DFT results

Task: estimate the RPBE+D4 result for hydrogen diffusion in the Mo lattice (remark: the same calculation in r2SCAN missed its lab check).
Answer: energy barrier for interstitial H migration 0.15 eV